DFT results

r2SCAN+D3(BJ) gives the (11-20) surface of NaIBr2 (P63/mmc) (9.2 Å film) a computed lowest direct bandgap of 1.587 eV. HSE06 gives PtGeS (Pca21) a computed lowest direct bandgap of 1.976 eV. HSE06 predicts that Cs₂ThI₆ (cesium thorium iodide) (P3̄m1) has a computed lowest direct bandgap of 4.068 eV. LDA predicts that GeBi2Se4 (R-3m) (remark: doubtful: the gap is so narrow that the bands may be crossed or inverted) has a computed lowest direct bandgap of 0.061 eV.